First-principles data

Calculations on P substituting for O (site 4 of 4) in NbVO5 (Pnma) (1 in 20) with TASK yield a net spin moment of the cell of 1 μB and a largest spin moment on one atom of 0.399 μB.
Calculations on the ordered Hf1.5Zr0.5BiAs (11-20) surface (P3m1) (5.9 Å film) with HSE06 yield a work function of 4.04 eV.
With optPBE-vdW, we obtain for the (001) surface of Ti5Mo (P-1) (13.2 Å film) a work function of 4.38 eV.
Calculations on Mg6In2N (Fm-3m) with PBEsol yield a bulk modulus of 53 GPa.